Calculated properties

Au₄Sn₃Sb [I4/mmm] by DFT (r2SCAN) -> enthalpy of formation -0.1 eV/atom